Calculated properties

compound & symmetry & system & theory & lowest zone-centre optic mode frequency (negative when imaginary) [cm-1] \\
\hline
Pt$_{2}$HfSSe$_{5}$ & P3m1 & - & r²SCAN+D3(BJ) & 21.29 \\
ditantalum silicide & I4/mcm & -1.2% biaxial strain in the (110) plane & PET-OMAD-S (machine-learned potential) & 99.12 \\
Sn$_{5}$SSe$_{3}$Te & R3m & - & PET-OMAD-S (machine-learned potential) & 24.04 \\
MoNbVP$_{3}$ & R3 & +0.8% biaxial strain in the (0001) plane & DFT (PBEsol) & 200.2 \\